{"formula": "AlHCl on Ni(111)", "xc": "RPBE//rev-vdW-DF2", "remark": "the same calculation in rev-vdW-DF2 missed its lab check; some starts fell apart, so it may be short-lived", "ΔE_form with Al(s) and HCl(g) as reference states [eV]": -1.54}
{"formula": "SiHOCH(CH2N(CH3)2)(CH3) on Si-terminated NiSi2(111)", "xc": "rev-vdW-DF2", "remark": "this method missed its lab check", "formation energy with gas-phase CH4, NH3, H2O, SiH4 and H2 molecules as reference [eV]": 2.90}
{"formula": "nitrogen incorporated in place of oxygen in an amorphous In-Ga-O network (In-to-Ga ratio of 1 to 2)", "case": "mean over sites, Fermi level at the conduction band minimum, against ½N2 and ½O2", "xc": "HSE06", "remark": "a learned potential made the glass; not checked against measurements, and a related check on crystals missed", "E_f (q = +1) [eV]": 5.66, "E_f (q = -1) [eV]": 3.57}
{"formula": "SiHF on Mo(321)", "xc": "r²SCAN+rVV10//rev-vdW-DF2", "remark": "the same calculation in rev-vdW-DF2 missed its lab check", "formation energy referenced to gas-phase HF, SiH4 and H2 [eV]": -3.57}
{"formula": "COOH adsorbed on Rh(111) precovered with 9.9 CO per nm²", "case": "1.01 nm² cell", "xc": "optB88-vdW//rev-vdW-DF2", "remark": "the same calculation in rev-vdW-DF2 missed its lab check on clean surfaces", "formation energy referenced to gas-phase H2O, CH4 and H2 [eV]": 1.69, "change in adsorbate binding energy from the clean surface (positive = weakened, negative = strengthened) [eV]": 0.60}
{"formula": "Rh(CH3CH(CH2)CH3)F2 adsorbed on Al/Rh-terminated RhAl(110)", "xc": "rev-vdW-DF2", "remark": "this method missed its lab check", "ΔE_form (ref. Rh(s), CH4(g), HF(g), H2(g)) [eV]": 1.71}
{"formula": "fluorine incorporated in place of oxygen in an amorphous In-Zn-O network (In-to-Zn ratio of 5 to 1)", "case": "mean over sites, Fermi level at the conduction band minimum, against ½F2 and ½O2", "xc": "r2SCAN", "remark": "a learned potential made the glass; not checked against measurements; some sites trap no further electrons", "E_f (q = +1) [eV]": -1.84}
{"formula": "near-interfacial H_i defect in an a-Al2O3/a-In3GaZn2O8 stack", "case": "6.8 Å into the amorphous In3GaZn2O8 from interface 2, bonded to 1 O at charge +1, bonded to 1 In + 1 Zn at charge -1, Fermi level at the VBM of amorphous In3GaZn2O8, against H2 molecules", "xc": "HISS", "remark": "one site in one model; not checked against measurements", "E_f (q = +1) [eV]": -4.17, "E_f (q = -1) [eV]": 4.05}
{"formula": "chlorine-on-oxygen substitutional defect in amorphous indium-gallium-zinc oxide (In:Ga:Zn molar ratio of 2:1:2)", "case": "at an O site originally bonded to Zn at 2.01 Å, In at 2.08 Å, In at 2.19 Å, In at 2.24 Å, Fermi level at the conduction band minimum, against ½Cl2 and ½O2", "xc": "DD-PBE0", "remark": "a learned potential made the glass; not checked against measurements; one site in one model", "E_f (q = +1) [eV]": 2.50}
{"formula": "interstitial hydrogen close to the interface of m-HfO2(001) with amorphous SiO2", "case": "2.3 Å into the monoclinic HfO2 from interface 2, bonded to 1 O at charge +1, bonded to 2 Hf at charge -1, Fermi level at the VBM of monoclinic HfO2, against H2 molecules", "xc": "HSE06", "remark": "one site in one model; not checked against measurements", "E_f (q = 0) [eV]": 2.72}
{"formula": "O vacancy near the interface in Hf0.5Zr0.5O2/SiO2/Si(001)", "case": "1.8 Å into the amorphous Hf0.5Zr0.5O2 from interface 3, the second interface of SiO2 with Hf0.5Zr0.5O2, at a site bonded to 1 Hf + 1 Si, Fermi level at the VBM of Si, against O2 molecules", "xc": "HISS", "remark": "one site in one model; not converged with the cell's size; a lower structure may be missing; not checked against measurements", "E_f (q = +2) [eV]": 6.47}
{"formula": "Al(N(CH3)2)Cp adsorbed on Al/Ir-terminated IrAl(110)", "xc": "r²SCAN+rVV10//rev-vdW-DF2", "remark": "the same calculation in rev-vdW-DF2 missed its lab check", "ΔE_form (ref. Al(s), CH4(g), NH3(g), H2(g)) [eV]": 4.79}
{"formula": "CH adsorbed on Si-terminated tetragonal MoSi2(112) precovered with 16.9 Si per nm²", "case": "1.24 nm² cell", "xc": "optB88-vdW//rev-vdW-DF2", "remark": "the same calculation in rev-vdW-DF2 missed its lab check on clean surfaces; the surface itself rearranges; the layer rearranges into a lower form than its reference; the layer has a lower arrangement that the search missed", "energy of formation from CH4(g) and H2(g) [eV]": 0.86, "change in adsorbate binding energy from the clean surface (positive = weakened, negative = strengthened) [eV]": 0.07}
{"formula": "SiCl2SiCl3 on Co/Si-terminated CoSi2(110)", "xc": "optB88-vdW//rev-vdW-DF2", "remark": "the same calculation in rev-vdW-DF2 missed its lab check", "formation energy referenced to gas-phase HCl, SiH4 and H2 [eV]": -5.63}
{"formula": "F on O's site in amorphous In-Ga-Zn oxide (In:Ga:Zn = 2:1:3)", "case": "at an O site originally bonded to Ga at 1.86 Å, Zn at 1.99 Å, Zn at 2.07 Å, In at 2.24 Å, Fermi level at the conduction band minimum, against ½F2 and ½O2", "xc": "r2SCAN", "remark": "a learned potential made the glass; not checked against measurements; one site in one model", "E_f (q = +1) [eV]": -0.41, "E_f (q = -1) [eV]": 1.24}
{"formula": "CHOH adsorbed on Ru(0001) precovered with 1.3 (EtCp) per nm²", "case": "1.59 nm² cell", "xc": "optB88-vdW//rev-vdW-DF2", "remark": "the same calculation in rev-vdW-DF2 missed its lab check on clean surfaces; an adsorbed state may be short-lived", "formation energy referenced to gas-phase CH4, H2O and H2 [eV]": 1.28}